{"formula": "HfO2", "sg": "Pca21", "case": "Mg on Hf's site next to Ta on Hf's site, charge 0, spin 1/2, about C1 symmetry, nucleus: Hf with 7 O at 2.01 to 2.24 Å, 2.24 Å from the atom with the most spin", "xc": "PBEsol on HSE06 geometries", "remark": "this charge is never the stable one; the electron may be partly the host's own; the isotropic part lacks core polarization", "¹⁷⁷Hf isotropic hyperfine parameter a_iso [MHz]": -13.0, "axial part (A∥ − A_iso)/2 of the ¹⁷⁷Hf hyperfine tensor [MHz]": -0.40}